First-principles data

1. Cu substituting for Ti at the Σ5 (310)[001] symmetric tilt grain boundary in rock-salt TiN, Ti substitutional site, 3.3 Å off the boundary plane, 1 solute/0.57 nm²: DFT (r2SCAN) (remark: not checked against measurements) solute binding energy relative to a substitutional site in bulk TiN, negative if bound -0.16 eV